DFT results

Compound & Symmetry & System & Method & E$_{vac}$ − E$_F$ [eV] \\
\hline
Sc$_3$C (11$\bar{2}$0) surface & R$\bar{3}$m, rhombohedral & d$_{slab}$ = 9.8 Å & HSE06 hybrid DFT & 3.00 \\